formula, case, theory, ²⁷Al quadrupolar coupling constant [MHz], spin-up minus spin-down electron count in the atom's Voronoi cell [electrons]
wurtzite aluminum nitride, "(Ga(Al) + Zr(Al)) complex, charge 0, spin 1/2, about Cs symmetry, nucleus: Al with 4 N at 1.87 to 1.93 Å, 2.93 Å from the atom with the most spin, mean of 2 alike", DD-PBE0 on HSE06 geometries, -4.16, 0.022